Calculations on MoSSe (P21/m) (on the lattice of SnSSe) with LDA yield a net moment of 0.00 μB per atom.
With AM05, we obtain for Ni$_2$CuZn (No. 12) (fixed Ir$_2$CuZn cell) a net moment of 0.00 μB per atom.
With r2SCAN, we obtain for CsVTe$_2$ (No. 15) a net moment of 0.50 μB per atom.
With HSE06, we obtain for K2MnCl4Br2 (I4/mmm) (+2.4% biaxial strain in the (001) plane) a net moment of 0.33 μB per atom.